LaV2Si2C (P4/mmm); MACE-MPA-0 (machine-learned potential); formation energy from the elements: -0.66 eV/atom
TaVIr2 (P4/mmm), 1 + 1 superlattice; DFT (PBEsol); formation energy from the elements: -0.54 eV/atom
Zr2Ti2IrCu (P4/mmm), 1 + 1 superlattice; TM (remark: doubtful: it includes the strain energy of another functional's geometry); formation energy from the elements: -0.37 eV/atom
HgInGaS4 (I-4), 1 + 1 superlattice; DFT (PBEsol); formation energy from the elements: -0.52 eV/atom
LaCuHg2 (Cmcm); vdW-DF3-opt2 (remark: doubtful: it includes the strain energy of another functional's geometry); formation energy from the elements: -0.30 eV/atom
W3Pb (Pm-3n); SCAN; formation energy from the elements: 0.87 eV/atom
RuCoCuAl (P4mm); DFT-LDA (remark: doubtful: it includes the strain energy of another functional's geometry); formation energy from the elements: -0.07 eV/atom
NdPt2SiGe (I4mm), 1 + 1 superlattice; DFT (PBEsol); formation energy from the elements: -0.94 eV/atom